{"formula": "BaRh2Si2", "sg": "P21/c", "xc": "DFT-r2SCAN", "cell volume per atom [Å3/atom]": 20.4}
{"formula": "TmRh6Si4", "sg": "P-6m2", "xc": "DFT-r2SCAN", "ρph(300 K) along the best-conducting direction (r2SCAN, SOC-corrected where applicable) [uOhm cm]": 22.22}
{"formula": "SrAg2Si2", "sg": "I4/mmm", "case": "(101) slab", "xc": "DFT-r2SCAN", "γ_surf [J m-2]": 1.00}
{"formula": "Hf2CuGe4", "sg": "Cmcm", "case": "(021) slab", "xc": "r2SCAN+rVV10", "γ_surf [J m-2]": 1.77}
{"formula": "KPd2Pb", "sg": "P63/mmc", "xc": "DFT-r2SCAN", "bulk elastic modulus [GPa]": 35}
{"formula": "AlTi2O5", "sg": "Cmcm", "case": "(023) slab", "xc": "DFT-r2SCAN", "workfunction [eV]": 3.58}
{"formula": "rock salt NiO", "xc": "DFT-HSE06", "phonon mean-free-path at a normalised accumulated thermal conductivity of 0.5 at room temperature (Peierls–Boltzmann equation, HSE06) [nm]": 165.3, "4ph share of the total scattering rate of heat-carrying phonons at room temperature (HSE06 phonon BTE) [%]": 10.0, "relative increase in HSE06 κph at room temperature with all elements monoisotopic [%]": 3.52}
{"formula": "Nb5Sb4", "sg": "I4/m", "case": "(110) surface", "xc": "DFT-PBEsol", "workfunction [eV]": 4.19}
{"formula": "Sb2Te3", "sg": "R-3m", "case": "start: HSE06", "xc": "GW (G0W0 from HSE06)", "calculated Eg [eV]": 0.26, "experiment": "band gap = 0.3 eV (300 K)"}
{"formula": "Ca(SH)Br", "sg": "P63mc", "xc": "r2SCAN+rVV10", "modulus of elasticity in shear [GPa]": 8, "Young's modulus [GPa]": 21}
{"formula": "CaGe2O5", "sg": "Pbam", "xc": "DFT-HSE06", "calculated minimum direct band gap [eV]": 4.88, "bandgap calculated with spin–orbit coupling (SOC) [eV]": 4.88}
{"formula": "NiTiF6", "sg": "R-3", "xc": "DFT-HSE06", "remark": "without scattering by spins", "lattice thermal conductivity κa at room temperature (Boltzmann transport, HSE06 hybrid functional) [W/m-K]": 3.13, "b-axis lattice thermal conductivity at room temperature (HSE06, phonon BTE) [W/m-K]": 3.13, "lattice thermal cond. κ_latt ∥ c (T = 300 K, HSE06, Boltzmann eq.) [W/m-K]": 3.79, "average lattice thermal conductivity without isotope scattering at room temperature from the Boltzmann transport equation using HSE06 [W/m-K]": 3.36, "κph at room temperature along the most thermally conductive direction, from the BTE at the HSE06 level [W/m-K]": 3.79}
{"formula": "FeAl3Si2", "sg": "Pbcn", "xc": "DFT-r2SCAN", "r2SCAN electron-phonon resistivity at room temperature in the lowest-resistivity direction [uOhm cm]": 42.83}
{"formula": "GdNi7O12", "sg": "Im-3", "xc": "r2SCAN+DMFT at 600 K with no U on the anions", "DMFT optical spectral weight below 0.5 eV relative to band theory [%]": 90, "DMFT luminous transmittance of a 10 nm thick metallic film [%]": 46, "flat-surface solar absorptivity calculated by DMFT [%]": 60.2, "optical absorption coefficient α at λ = 5000 nm (DMFT) [per μm]": 27.1, "R(5000 nm) from DMFT [%]": 88, "energy gap of the paramagnetic phase in the DMFT optical-response calculation [eV]": 0.0}
{"formula": "Ba3NiIr2O9", "sg": "P63/mmc", "xc": "DFT-r2SCAN", "formation energy from the elements [eV atom⁻¹]": -1.88}
{"formula": "ZnTi3N2", "sg": "P63/mmc", "case": "(20-23) slab", "xc": "DFT-r2SCAN", "γ_surf [J m-2]": 1.98}